Computed values

r2SCAN gives ScCuGa₂ (#63) an electron phonon coupling lambda of 0.33, a three lowest branches share of lambda of 28 %, a superconducting temperature of 0.00 K, a superconducting temperature anisotropic of 0.00 K, a Sommerfeld coefficient with phonon enhancement of 4.7 mJ/(K² mol of formula units) and a states of both spins at Fermi level of 0.37 per eV per atom.
r2SCAN gives Ti₃VC₄ (#65) an electron phonon coupling lambda of 0.50, a three lowest branches share of lambda of 38 %, a superconducting temperature of 2.7 K, a superconducting temperature anisotropic of 3.4 K, a superconducting temperature by McMillan's formula of 3.2 K and a superconducting temperature by Allen and Dynes formula of 3.3 K.
PBEsol gives hcp Ni (P63/mmc) an electron phonon coupling lambda (carriers by spin, minority) of 0.51 and a transport electron phonon coupling (carriers by spin, minority) of 0.57.
PBEsol gives C15 ScFe₂ an electron phonon coupling lambda (carriers by spin, minority) of 0.25 and a transport electron phonon coupling (carriers by spin, minority) of 0.24.
r2SCAN gives HoTe₃ (#63) an electron phonon coupling lambda of 0.61, a three lowest branches share of lambda of 20 %, a superconducting temperature without 4f moments of 1.7 K, a superconducting temperature anisotropic without 4f moments of 1.9 K, a superconducting temperature by McMillan's formula without 4f moments of 1.8 K and a superconducting temperature by Allen and Dynes formula without 4f moments of 1.9 K.
PBEsol predicts that C14 TiZn2 (P63/mmc) has an electron phonon coupling lambda (carriers by spin, minority) of 0.40 and a transport electron phonon coupling (carriers by spin, minority) of 0.41.
r2SCAN gives Sc2RuAg (P4/mmm) an electron phonon coupling lambda of 0.25, a three lowest branches share of lambda of 45 %, a superconducting temperature of 0.00 K, a superconducting temperature anisotropic of 0.00 K, a Sommerfeld coefficient with phonon enhancement of 5.8 mJ/(K² mol of formula units) and a states of both spins at Fermi level of 0.49 per eV per atom.
r2SCAN gives SmRhSn (#189) an electron phonon coupling lambda of 0.85, a three lowest branches share of lambda of 26 %, a superconducting temperature without 4f moments of 5.0 K, a superconducting temperature anisotropic without 4f moments of 6.1 K, a superconducting temperature by McMillan's formula without 4f moments of 5.3 K and a superconducting temperature by Allen and Dynes formula without 4f moments of 5.5 K.
PBEsol + SOC predicts that ThPd2Si2 (I4/mmm) has an electron phonon coupling lambda of 0.37, a three lowest branches share of lambda of 31 %, a superconducting temperature of 0.14 K, a superconducting temperature anisotropic of 0.23 K, a superconducting temperature by McMillan's formula of 0.16 K and a superconducting temperature by Allen and Dynes formula of 0.16 K.
When PtSi (B31, Pnma) is measured, the superconducting temperature is 0.88 K. r2SCAN gives PtSi (I4/mcm) an electron phonon coupling lambda of 0.19, a three lowest branches share of lambda of 38 %, a superconducting temperature of 0.00 K, a superconducting temperature anisotropic of 0.00 K, a Sommerfeld coefficient with phonon enhancement of 0.85 mJ/(K² mol of formula units) and a states of both spins at Fermi level of 0.15 per eV per atom.
PBEsol gives MnNi₃ (#139) an electron phonon coupling lambda (carriers by spin, minority) of 0.19 and a transport electron phonon coupling (carriers by spin, minority) of 0.23.
r2SCAN predicts that YNiAl₃ (#62) has an electron phonon coupling lambda of 0.26, a three lowest branches share of lambda of 9 %, a superconducting temperature of 0.00 K, a superconducting temperature anisotropic of 0.00 K, a Sommerfeld coefficient with phonon enhancement of 5.3 mJ/(K² mol of formula units) and a states of both spins at Fermi level of 0.36 per eV per atom.
r2SCAN predicts that TbCuSb2 (P4/nmm) has an electron phonon coupling lambda of 0.42, a three lowest branches share of lambda of 30 %, a superconducting temperature without 4f moments of 0.23 K, a superconducting temperature anisotropic without 4f moments of 0.39 K, a superconducting temperature by McMillan's formula without 4f moments of 0.29 K and a superconducting temperature by Allen and Dynes formula without 4f moments of 0.29 K.
PBEsol + SOC gives Li₂IrIn (#216) an electron phonon coupling lambda of 0.27, a three lowest branches share of lambda of 62 %, a superconducting temperature of 0.00 K, a superconducting temperature anisotropic of 0.00 K, a Sommerfeld coefficient with phonon enhancement of 4.0 mJ/(K² mol of formula units) and a states of both spins at Fermi level of 0.33 per eV per atom.
r2SCAN gives Y2NiRu3 (R-3m) an electron phonon coupling lambda of 0.50, a three lowest branches share of lambda of 28 %, a superconducting temperature of 1.1 K, a superconducting temperature anisotropic of 2.1 K, a superconducting temperature by McMillan's formula of 1.2 K and a superconducting temperature by Allen and Dynes formula of 1.2 K.
r2SCAN gives C14 YMg₂ an electron phonon coupling lambda of 0.36, a three lowest branches share of lambda of 20 %, a superconducting temperature of 0.10 K, a superconducting temperature anisotropic of 0.12 K, a superconducting temperature by McMillan's formula of 0.12 K and a superconducting temperature by Allen and Dynes formula of 0.12 K.
r2SCAN gives PrRh3C (Pm-3m) an electron phonon coupling lambda of 0.25, a three lowest branches share of lambda of 27 %, a superconducting temperature without 4f moments of 0.00 K, a superconducting temperature anisotropic without 4f moments of 0.00 K, a Sommerfeld coefficient with phonon enhancement of 2.1 mJ/(K² mol of formula units) and a states of both spins at Fermi level of 0.14 per eV per atom.
r2SCAN predicts that Ta3W (Immm) has an electron phonon coupling lambda of 0.53, a three lowest branches share of lambda of 36 %, a superconducting temperature of 1.5 K, a superconducting temperature anisotropic of 1.7 K, a superconducting temperature by McMillan's formula of 1.7 K and a superconducting temperature by Allen and Dynes formula of 1.7 K.
PBEsol + SOC gives LaPt (#63) an electron phonon coupling lambda of 0.41, a three lowest branches share of lambda of 41 %, a superconducting temperature of 0.18 K, a superconducting temperature anisotropic of 0.19 K, a superconducting temperature by McMillan's formula of 0.21 K and a superconducting temperature by Allen and Dynes formula of 0.21 K.
PBEsol + SOC predicts that ScTe₄ (#124) has an electron phonon coupling lambda of 0.42, a three lowest branches share of lambda of 16 %, a superconducting temperature of 0.29 K, a superconducting temperature anisotropic of 0.31 K, a superconducting temperature by McMillan's formula of 0.34 K and a superconducting temperature by Allen and Dynes formula of 0.34 K.
r2SCAN predicts that Y₃Pd₂₀P₆ (#225) has an electron phonon coupling lambda of 0.52, a three lowest branches share of lambda of 15 %, a superconducting temperature of 0.98 K, a superconducting temperature anisotropic of 1.0 K, a superconducting temperature by McMillan's formula of 1.2 K and a superconducting temperature by Allen and Dynes formula of 1.2 K.
r2SCAN gives Zr₂SbP (#194) an electron phonon coupling lambda of 0.15, a three lowest branches share of lambda of 16 %, a superconducting temperature of 0.00 K, a superconducting temperature anisotropic of 0.00 K, a Sommerfeld coefficient with phonon enhancement of 2.9 mJ/(K² mol of formula units) and a states of both spins at Fermi level of 0.26 per eV per atom.
r2SCAN gives Sc2PdCuGa4 (Amm2) an electron phonon coupling lambda of 0.26, a three lowest branches share of lambda of 21 %, a superconducting temperature of 0.00 K, a superconducting temperature anisotropic of 0.00 K, a Sommerfeld coefficient with phonon enhancement of 7.3 mJ/(K² mol of formula units) and a states of both spins at Fermi level of 0.30 per eV per atom.
PBEsol + SOC predicts that HfRuPtZn (F-43m) has an electron phonon coupling lambda of 0.06, a three lowest branches share of lambda of 51 %, a superconducting temperature of 0.00 K, a superconducting temperature anisotropic of 0.00 K, a Sommerfeld coefficient with phonon enhancement of 0.92 mJ/(K² mol of formula units) and a states of both spins at Fermi level of 0.09 per eV per atom.